| crystal | space group | theory | remark | energy of mixing from Sb2AsS2 and Sb2PS2 in the C2/m structure [meV/atom] |
|---|---|---|---|---|
| Sb4AsPS4 | Cm, no. 8 | LDA | doubtful: it includes the strain energy of another functional's geometry | 3.996 |